DFT results

| Crystal | System | Method | Remark | Isotropic Y-89 hyperfine coupling of the atom with the most spin (charge state -1) [MHz] |
|---|---|---|---|---|
| missing O atom near the interface of amorphous Y₂O₃ with amorphous SiO₂ | 2.7 Å from interface 1 in a-Y₂O₃, coordinated by 4 Y | HSE | one site in one model; this method missed its lab check | -63.9 |